Calculated properties

| Crystal | System | Theory | Result |
|---|---|---|---|
| intermediate state in Al-N bond cleavage by HF(aq) in AlN modeled as the cluster Al(NH2)2(NH3)-NHAl(NH2)2(NH3) | 3 further explicit waters, etchant at 1 mol/L, a path on which the metal first binds the new group; at this point: with the bond whole and a new group other than water on the metal | B3LYP-D4/C-PCM | Al-N distance (bond to the leaving group) 2.024 Å |
| transition state of the gas-phase ligand exchange Ti(N(CH3)2)4 + Al(CH3)2Cl → Ti(N(CH3)2)3Cl + Al(N(CH3)2)(CH3)2 | on the S = 0 spin surface | ωB97X-D3(BJ) | Al-N distance (forming bond) 1.85 Å; Al-N Mayer bond order (forming bond) 0.85 |